First-principles data

## amorphous In-Zn-O with In:Zn = 1:5, O atom (bonded to 4 Zn; 2.69 Å from the defect) at an O vacancy (charge +2; the missing O was bonded to 4 Zn; nearest metals Zn at 1.9 Å, Zn at 2.0 Å, Zn at 2.1 Å, Zn at 2.9 Å and Zn at 3.3 Å)
DFT-r2SCAN results
remark: such values missed their lab check; a learned potential made the glass
quadrupole coupling C_Q of ¹⁷O: -1.83 MHz
field-gradient asymmetry η: 0.89

## amorphous In-Ga-Zn oxide (In:Ga:Zn = 2:3:1), O atom (bonded to 2 Ga and 1 Zn; 3.47 Å from the defect) at an O vacancy holding one H (charge -1; as H on metal; the missing O was bonded to 1 In, 2 Ga and 1 Zn; nearest metals Zn at 1.6 Å, Ga at 2.0 Å, Ga at 2.1 Å, In at 2.5 Å and Ga at 2.9 Å)
DFT-r2SCAN results
remark: not checked against measurements; a learned potential made the glass; it may ionize in a larger cell; metals trap two of the electrons, and in HSE06 such forms are almost never as stable as charge +1; without the cell's charged background, about 0.2 eV higher per unit of positive charge; with the core hole its sign may differ
initial-state O 1s binding-energy shift (relative to its element's mean in the defect-free film): -0.57 eV
initial-state O 1s binding-energy shift (relative to the same atom without the defect): -0.15 eV

## rock-salt AlN co-doped with 4.17 at.% Mg and 4.17 at.% Ge (cation basis), zero stress, one Al$_{44}$Mg$_{2}$Ge$_{2}$N$_{48}$ special quasirandom structure (SQS)
DFT-r2SCAN results
remark: the same calculation in r2SCAN+rVV10 missed its lab check
energy relative to the wurtzite phase: 364.1 meV per formula unit

## *Mo(CH$_{2}$CHCHCH$_{2}$)$_{3}$ → *Mo(CH$_{2}$CHCHCH$_{2}$)$_{2}$(CH$_{2}$CHCCH$_{2}$) + *H on Mo(110) predosed with oxygen to 11.4 atoms nm⁻², A = 1.75 nm²
harmonic transition-state theory on rev-vdW-DF2 results
remark: this method missed its lab check on clean surfaces' barriers; the layer has a lower arrangement that the search missed; the barrier may be far too high, as the path may not begin at the reactant's lowest pose; the layer rearranges into a higher form than its reference, and a lower one may exist; any barrier to entering the layer is left out; may be too fast, as any rise to the separated fragments isn't counted
log10 of the reaction probability per collision from the gas (300 °C, if the layer doesn't block it): 0.0

## amorphous In-Zn-O with In:Zn = 5:1, O atom (bonded to 3 In; to 4 In without the defect; 3.45 Å from the defect) at an O vacancy holding one H (charge +1; as H on metal; the missing O was bonded to 2 In and 1 Zn; nearest metals Zn at 1.9 Å, In at 2.2 Å, In at 2.5 Å, Zn at 3.2 Å and In at 3.2 Å)
LAK on r2SCAN geometries results
remark: such values missed their lab check; a learned potential made the glass
quadrupole coupling C_Q of ¹⁷O: 4.28 MHz

## short-circuited CoSi$_{2}$/o-ZrO$_{2}$/CoSi$_{2}$ heterostructure (polar Pca2_1 phase, Co-terminated electrodes, all layers (001)-oriented), single-domain film of 8 cation layers, abrupt interfaces, fluorite CoSi$_{2}$ coherently strained to the film, cubic fluorite as the polarization reference
PBEsol on r2SCAN+rVV10 geometries results
remark: the same calculation in HSE06 missed its lab check
electron barrier (interface that the polarization points away from): 1.11 eV
electron barrier (interface that the polarization points toward): 2.52 eV
hole barrier (interface that the polarization points toward): 1.34 eV

## α-AlF3 (R-3c), interstitial Ag, with the pure elements as reservoirs
DFT-HSE06 results
remark: a lower state may be missing; not checked against measurements
formation energy with Fermi level in mid gap: 2.66 eV
most stable charge with Fermi level in mid gap: 1 e
formation energy with Fermi level at valence band top (charge +2): -3.73 eV
formation energy with Fermi level at valence band top (charge +1): -2.61 eV

## zinc-blende ZnS (F-43m), B migration by the interstitial mechanism, path: the lowest for long-range travel, charge +3
DD-r2SCAN results
remark: a rival form or path lies close; not checked against measurements
lowest principal value of the saddle's elastic dipole less the ground state's orientation average (positive if it expands the crystal): -7.2 eV
middle principal value of the saddle's elastic dipole less the ground state's orientation average (positive if it expands the crystal): -4.8 eV
highest principal value of the saddle's elastic dipole less the ground state's orientation average (positive if it expands the crystal): 0.0 eV

## Si vacancy with added 3 H near the interface of Si$_{4}$O$_{5}$N$_{2}$ on Si(001), z = 1.0 Å into Si, with z = 0 at interface 1
DFT-r2SCAN results
remark: one site in one model; this method missed its lab check
Si-H bond length (charge state +1): 1.479 Å
harmonic Si-H stretch wavenumber (charge state +1): 2246 cm-1
anharmonic Si-H stretch wavenumber (charge state +1): 2179 cm-1
harmonic Si-D stretch wavenumber (charge state +1): 1616 cm-1
anharmonic Si-D stretch wavenumber (charge state +1): 1581 cm-1

## the reaction SiCl2CH3* → SiClCH3* + Cl* on Si/Ti-terminated Ti5Si3(0001)
r2SCAN+rVV10//rev-vdW-DF2 results
remark: the same calculation in rev-vdW-DF2 missed its lab check; run without spin, with rev-vdW-DF2's change with spin added; the program warned about an electronic state; no saddle was found on the path
energy of the proposed path's top above the adsorbed reactant: 0.75 eV

## hydroxylated α-Al2O3(1-102), with 4.1 terminal OH and 4.1 bridging OH per nm², after adsorbing 3.3 HF per nm², 1.22 nm² cell
r2SCAN+rVV10 results
remark: from a provisional projection; the starting surface has a lower form
mean H-O ICOHP (added H bonded to 1 O): -9.01 eV
mean H-O bond order ICOBI (added H bonded to 1 O): 0.72

## interstitial H in amorphous In-Ga-Sn oxide (In:Ga:Sn = 1:1:1), Fermi level at the conduction band minimum, against ½H2
DD-PBE0 results
remark: a learned potential made the glass; not checked against measurements
standard deviation over sites of the formation energy (charge +1): 0.28 eV
standard deviation over sites of the formation energy (charge -1, counting only the hydride at -1): 0.33 eV

## amorphous Ga-Zn-O with Ga:Zn = 2:1, O atom (bonded to 2 Ga and 1 Zn; 2.69 Å from the defect) at an O vacancy with one H 4.1 Å away (charge -1; as H on metal; the missing O was bonded to 2 Ga and 1 Zn; the metals nearest to the vacant site are Zn at 1.3 Å, Ga at 1.4 Å, Ga at 2.5 Å, Ga at 3.3 Å and Ga at 3.7 Å)
DFT-r2SCAN results
remark: such values missed their lab check; a learned potential made the glass; metals trap two of the electrons; includes a lasting rearrangement of the glass
quadrupole coupling C_Q of ¹⁷O: 3.76 MHz
field-gradient asymmetry η: 0.30

## clean (111) surface of nickel, surface Ni atom (bonded to H and 9 Ni, and to N of the adsorbate; 0.2 Å above the adsorbate-free surface's top heavy atom) beside the adsorbed product of the step NH3 → NH2* + H* (NH3 dissociates at a bond to H), 1.20 nm⁻² coverage
RPBE ΔSCF on r2SCAN+rVV10 geometries results
remark: the product may have lower forms; about the mean of a spin-split line
core-level Ni 2p3/2 binding-energy shift (relative to the substrate's own line): 0.14 eV

## otherwise clean Ge(001)-2×1, reaction AsHC(CH3)3* → AsH* + H* + CH2C(CH3)2(g) (β-hydride elimination; the group's β H atom goes to a surface Ge atom that is two bonds from its site) at the two atoms of one dimer (Ge-AsHC(CH3)3 and Ge-H), 2.56 nm² cell
transition-state theory on RPBE//r2SCAN+rVV10 results
remark: not checked against measurements; a lower path may exist
log10 of the rate constant of crossing the barrier in s⁻¹ (300 °C): -3.9
log10 of the rate constant of crossing the barrier in s⁻¹ (400 °C): -1.4
log10 of the rate constant of crossing the barrier in s⁻¹ (500 °C): 0.6

## polar orthorhombic (Pca21) HfO2 with Ca on 6.25% of the cation sites and compensating vacancies on 3.12% of the O sites, (001) film at +2% biaxial strain, one quasi-random Hf30Ca2O62 cell, uniform polarization reversal through the tetragonal structure
DFT (LDA) results
remark: the same calculation in r2SCAN+rVV10 missed its lab check; real films switch at far lower fields
intrinsic coercive field from the path's steepest slope (forward): 12.3 MV/cm
intrinsic coercive field from the path's steepest slope (backward): 45.7 MV/cm

## β-Si$_{3}$N$_{4}$, complex formed by a silicon-on-nitrogen antisite defect and a titanium-for-silicon substitution, charge +2, spin 3/2, on the N site with 3 Si at a mean 1.74 Å, about Cs symmetry, nucleus: Ti with 5 N at 2.34 to 2.75 Å and 3 Si at 2.56 to 2.66 Å, part of the defect and with the most spin
DD-PBE0 on HSE06 geometries results
remark: transition-metal guests' couplings missed their lab check; the ground state is unsure; much of the isotropic part may be the PAW potential's error; the orbital term is left out, and may be large
isotropic ⁴⁷Ti hyperfine coupling a: 17.8 MHz

## wurtzite AlN (P6$_{3}$mc), nitrogen self-interstitial, net magnetization 2 μB (q = +1), 1 μB (q = 0)
DD-r2SCAN results
remark: such values missed their lab check
emission width at 0 K (electron capture at charge +1): 0.55 eV
emission width at 0 K (hole capture at charge 0): 0.66 eV

## bare NiAl(110) surface, ordered monolayer of the sulfonic acid C12H26O3S (R-SO3H → RSO3* + ½ H2, R = dodecyl), coverage 3.46 molecules nm⁻², 2 per surface cell
rev-vdW-DF2 results
remark: this kind of calculation missed its lab check
monolayer thickness (from the uncoated surface's top atom to the molecules', not counting H): 13.0 Å

## a shorted capacitor of wurtzite Al0.67Sc0.33N (0001) between Ru(0001) electrodes, 10 cation planes thick, ordered alloy with zigzag chains of the rarer cation, hcp Ru strained to fit the film, abrupt single-domain model
LDA on r2SCAN+rVV10 geometries results
remark: not checked against measurements
out-of-plane electric field in the film (negative if it opposes the polarization): 1.4 MV/cm

## adsorbed Al(CH$_{3}$)$_{2}$Cl on the Al-terminated ZrAl$_{3}$(110) slab in the D0₂₃ structure
RPBE//rev-vdW-DF2 results
remark: the same calculation in rev-vdW-DF2 missed its lab check; some starts fell apart, so it may be short-lived
adsorption energy (negative if bound): -0.60 eV
formation energy (against Al(s), CH4(g), HCl(g) and H2(g)): -0.35 eV

## amorphous In-Ga oxide (In:Ga = 3:1), In atom (bonded to 5 O; to 4 O without the defect; 3.83 Å from the defect) at an O vacancy holding one H (charge +1; as H on metal; the missing O was bonded to 2 In and 2 Ga; nearest metals Ga at 1.9 Å, In at 2.3 Å, Ga at 2.4 Å, In at 2.5 Å and Ga at 3.4 Å)
DFT-r2SCAN results
remark: not checked against measurements; a learned potential made the glass; the structure isn't a minimum in HSE06; includes a lasting rearrangement of the glass; without the cell's charged background, about 0.2 eV higher per unit of positive charge; with the core hole its sign may differ
initial-state In 1s binding-energy shift (relative to its element's mean in the defect-free film): 0.50 eV
initial-state In 1s binding-energy shift (relative to the same atom without the defect): 0.25 eV

## N1 Ta2 (P$\bar{3}$1m), interstitial platinum ($\mathrm{Pt_{i}}$) diffusion
optB86b-vdW on r2SCAN geometries results
remark: not checked against measurements
migration barrier (within the (001) plane): 1.72 eV
upper bound on the migration barrier (in all three dimensions): 3.24 eV
solution energy at the highest saddle (against bulk Pt): 7.21 eV

## a-In-Sn-Zn-O (In:Sn:Zn = 1:1:1) containing an H_i defect, 150-atom cell, configuration 4
r2SCAN + transition-state theory results
remark: a learned potential made the glass; not checked against measurements
ratio of the proton's diffusivity to the deuteron's (at 100 °C): 1.1
ratio of the proton's diffusivity to the deuteron's (at 200 °C): 1.1
ratio of the proton's diffusivity to the deuteron's (at 300 °C): 1.1
ratio of the proton's diffusivity to the deuteron's (at 400 °C): 1.2